Computed values

## Na11Bi9 (space group #87)
DFT-r2SCAN results
ρ_calc: 6.23 g/cm3
ΔE vs. competing phases: 29 meV per atom
cohesive energy (E_coh): 2.00 eV/atom
DOS at the Fermi level: 0.31 per eV per atom

## TaV2B4P (space group #187)
DFT-r2SCAN results
ρ_calc: 7.75 g/cm3
ΔE vs. competing phases: 21 meV per atom
cohesive energy (E_coh): 6.50 eV/atom
DOS at the Fermi level: 0.34 per eV per atom